(0001) face of bare cobalt, ordered monolayer of the phosphonic acid C4H11O3P (R-PO(OH)2 → RPO3H* + ½ H2, R = butyl), 3.17 × 10¹⁴ molecules/cm², 1 per cell
functional: r2SCAN+rVV10 on rev-vdW-DF2 geometries
remark: not checked against measurements; uncertain by about 0.2 μB
change in the ferromagnetic slab's spin moment on coating: 0.5 μB per molecule